Simulation summary

| Formula | System | Method | Remark | Result |
|---|---|---|---|---|
| the aqueous cleavage of the Si-N bond of Si(NH2)2F-NHSiH3 (a cluster model of silicon nitride) by F⁻ | 1 further explicit water, etchant at 1 mol/L, associative path | ωB97M-V/C-PCM//B3LYP-D4 | this method missed its lab check; the change with temperature is unreliable; with so few waters the separated reactants lie too high, so the etchant seems too reactive; ωB97M-V's Si-N barriers are far below those from measured etch rates | log₁₀(k$_{TST}$/s⁻¹) per bond (80 °C, [etchant] = 1 M) -1.6 |
| Si-N bond breaking in silicon nitride (modeled by the cluster Si(OH)$_3$-NHSiH$_3$) by an aqueous etchant of HF plus HCl | with 3 extra water molecules treated explicitly, 1 mol L⁻¹ preassembled etchant, via an associative pathway | r²SCAN-D4/SMD//B3LYP-D4 | this method missed its lab check; the change with temperature is unreliable; ωB97M-V's Si-N barriers are far below those from measured etch rates | log10 of the reaction rate per bond in 1/s from the Eyring equation at 80 °C with the preassociated etchant complex at 1 M 8.1 |
| the aqueous oxidation of the Si-Si bond of Si(OH)2F-SiH3 (a cluster model of silicon) by peracetic acid | 3 further explicit waters, etchant at 1 mol/L, multistep oxidation | ωB97M-V/C-PCM//B3LYP-D4 | this method missed its lab check; the change with temperature is unreliable | log₁₀(k$_{TST}$/s⁻¹) per bond (80 °C, [etchant] = 1 M) 0.8 |
| aqueous oxidation of the Si-Si bond of SiH3-SiH3 (a cluster model of silicon) by H2O2 with H3O⁺ | 3 additional explicit water molecules, 1 M preassociated etchant, single-step oxidation | DLPNO-CCSD(T)/CBS//B3LYP-D4 plus ωB97M-V/SMD solvation | this method missed its lab check; the change with temperature is unreliable | log10 of the reaction rate per bond in 1/s from the Eyring equation at 80 °C with the preassociated etchant complex at 1 M -7.0 |
| Si(NH$_2$)$_2$(OH)-NH$_2$ + HF reaction in water (Si–N bond breaking, silicon nitride cluster model) | plus 3 explicit H2O, etchant conc. 1 M, proceeding associatively | DLPNO-CCSD(T)/CBS//B3LYP-D4 plus ωB97M-V/SMD solvation | this method missed its lab check; the change with temperature is unreliable; ωB97M-V's Si-N barriers are far below those from measured etch rates | log₁₀(k$_{TST}$/s⁻¹) per bond (80 °C, [etchant] = 1 M) 9.3 |
| wet-etch step in which aqueous HF$_2$⁻ breaks the Si-N bond of the SiCN cluster model Si(OH)$_3$-NHCH$_3$ | plus 3 explicit H2O, etchant conc. 1 M, proceeding associatively | ωB97M-V/C-PCM//B3LYP-D4 | this method missed its lab check; the change with temperature is unreliable; ωB97M-V's Si-N barriers are far below those from measured etch rates | log₁₀(k$_{TST}$/s⁻¹) per bond (80 °C, [etchant] = 1 M) 6.9 |
| combined attack of HF and H$_3$O⁺ on Si(OH)$_3$-OH with Si–O bond breaking in aqueous medium | with 3 extra water molecules treated explicitly, 1 mol L⁻¹ preassembled etchant, via an associative pathway | ωB97M-V/C-PCM//B3LYP-D4 | this method missed its lab check; the change with temperature is unreliable | log10 of the reaction rate per bond in 1/s from the Eyring equation at 80 °C with the preassociated etchant complex at 1 M 1.4 |
| the aqueous cleavage of the Si-O bond of Si(OH)2-O in the ring Si(OH)2O(Si(OH)2O) (a cluster model of strained SiO2) by acid hydrolysis with H3O⁺ | 3 further explicit waters, etchant at 1 mol/L, associative path | r²SCAN-D4/SMD//B3LYP-D4 | this method missed its lab check; the change with temperature is unreliable; the vibrations don't confirm a saddle; probably too high, as the hydronium must stay beside the bond | log₁₀(k$_{TST}$/s⁻¹) per bond (80 °C, [etchant] = 1 M) 5.0; log₁₀(k$_{TST}$/s⁻¹) per bond (160 °C, [etchant] = 1 M) 4.6 |